Compound	Symmetry	Case	Theory	Remark	Result
ordered MgI0.5Br1.5	P-3m1	-	r²SCAN+rVV10	-	vertical distance between the top and bottom atoms of a layer 3.60 angstrom; single-layer strain on separation from the parent crystal 0.0 %; centre-to-centre layer separation in the crystal 6.53 angstrom; distance of closest approach between atoms of different layers 3.98 angstrom
Co4LaB(11-22) surface	P6/mmm	outermost layer Co, subsurface 2 Co	DFT-r2SCAN	-	WF 3.36 eV
InAsS4	I-4	As_In	DFT-HSE06	further charges may be stable	transition level ε(+2/0) measured from the VBM 0.88 eV; transition level ε(+2/0) measured down from the CBM 2.05 eV; transition level ε(0/-2) measured from the VBM 2.55 eV; transition level ε(0/-2) measured down from the CBM 0.39 eV
ZnBa2B6O12(001) surface	P-1	outermost layer Zn, subsurface O, from the bulk band edges	DFT-r2SCAN	-	ionization energy 6.01 eV
Nb14Ba4O23	Cmmm	V_Ba^{0}, Ba-rich regime	DFT-r2SCAN	-	unrelaxed E_form 4.98 eV; variation of the total magnetic moment 0.0 Bohr magnetons
YLa3O6	Ia-3	O_i	DFT-HSE06	further charges may be stable	transition level ε(0/-2) measured from the VBM 1.58 eV; transition level ε(0/-2) measured down from the CBM 2.96 eV
MgHgS2	P3m1	La on Hg's site, in the growth that favours it most	r²SCAN with HSE06 band edges	-	formation energy E_f of the defect with charge +1 for a Fermi level at the top of the valence band 0.01 eV; formation energy E_f of the defect with charge 0 for a Fermi level at the top of the valence band 1.72 eV; formation energy E_f of the defect with charge -1 for a Fermi level at the top of the valence band 4.11 eV
Cu2GeS3	Imm2	Al on Ge's site	DFT-HSE06	-	transition level ε(0/-1) measured from the VBM 0.04 eV; transition level ε(0/-1) measured down from the CBM 0.61 eV
CdAs2	I4122	(211) surface, ending in As over CdAs and, on the other side, ending in Cd over As	r²SCAN+rVV10	-	γ_avg 0.67 J m⁻²; mean tensile surface stress τ (in-plane average) 0.7 N/m
ordered MnGa0.25Al0.75(112) surface	Pmmm	outermost layer Mn4GaAl3, subsurface Mn4GaAl3	DFT-r2SCAN	-	magnetization integrated within the sphere around each topmost Mn atom 3.77 Bohr magnetons
ThSi2-type YSi2	-	V_Si^{0}, Si-rich regime	DFT-r2SCAN	-	unrelaxed E_form -0.28 eV
CuAlTe2	I-42d	Te vacancy	DFT-HSE06	further charges may be stable	transition level ε(+2/0) measured from the VBM 0.12 eV; transition level ε(+2/0) measured down from the CBM 2.14 eV; transition level ε(0/-2) measured from the VBM 1.30 eV; transition level ε(0/-2) measured down from the CBM 0.96 eV